First-principles data

[LAK] HfCe2O6 [P-3m1], uniaxially strained by -3% along [0001]: calculated minimum direct band gap = 1.901 eV
[LDA+U] NiSrCl6 [R-3] (remark: without LO-TO splitting): highest-frequency Γ mode without LO–TO splitting = 380 cm-1
[GGA-PBEsol] Ag2Ba2Te2Se [C2/m]: minimum optical phonon frequency ω_min at the Γ point (imaginary modes negative) = 36.61 cm-1
[HSEsol] IrSiP [Pmn2_1], (010)-plane biaxial strain: +1.5%, cell clamped out of plane: calculated band gap = 0.57 eV
[GGA-PBEsol] Al2Cu3Co3 [Amm2], (001) in-plane biaxial strain of +0.75%: average volume per atom = 11.4 A^3/atom
[r²SCAN] VNiCo4S8 [R3m], (0001) in-plane biaxial strain of +1%: magnetic moment = 0.21 μ_B/atom
[HSE] cubic perovskite NiTlF3, (110)-plane biaxial strain: +2%, cell clamped out of plane: calculated band gap = 4.41 eV
[r²SCAN] InSnO3 [P-31m], -1.6% biaxial strain in the (0001) plane: lattice strain perpendicular to the (0001) planes = 1.608 %
[HSE] Rb2TeCl4Br2 [I4/mmm]: electron effective mass = 0.56 m_e
[PET-OMat-S (machine-learned potential)] InW2C [P6_3/mmc]: elastic constant C44 = 76.31 GPa, Poisson's ratio (Voigt–Reuss–Hill average) = 0.309, isotropic aggregate VP = 4.659 km s⁻¹, S-wave velocity of the polycrystalline material = 2.450 km s⁻¹, elastic-constant Debye temperature TD = 331.2 K
[GFN1-xTB (tight binding)] GaAl7P2As6 [Pmm2] (remark: without LO-TO splitting): highest-frequency Γ mode without LO–TO splitting = 416 cm-1
[PET-OMat-S (machine-learned potential)] cubic perovskite barium ruthenate, external pressure of 12 GPa: isotropic aggregate VP = 6.354 km s⁻¹, S-wave velocity of the polycrystalline material = 3.316 km s⁻¹, elastic-constant Debye temperature TD = 477.2 K
[MACE-MPA-0 (machine-learned potential)] Ag2P2S7 [C2/m]: average volume per atom = 23.9 A^3/atom
[GAM] FeW3S4 [P-1]: magnetic moment = 0.48 μ_B/atom
[GGA-PBEsol] Ga3Ag3Y3SrBa2 [Imm2]: formation energy from the elements = -0.26 eV/atom
[MACE-MPA-0 (machine-learned potential)] NbHfZnC [P2/m]: incompressibility = 124 GPa